Simulation summary

At the vdW-DF3-opt2 level, InSn (Pm3̄m, #221) shows a volume of 27.0 Å³/atom.
According to MS1, ZnAl₂SiN₄ (Pm, #6) has a volume of 10.4 Å³/atom.